Simulation summary

1. orthorhombic SiS2 [Ibam], -0.75% uniaxial strain along [010]: PBEsol+D3(BJ) (remark: doubtful: it relaxed to a cell whose proportions differ from the given one's by over 8%) energy relative to the unstrained cell 0.038 meV/atom, uniaxial stress, positive in tension -0.040 GPa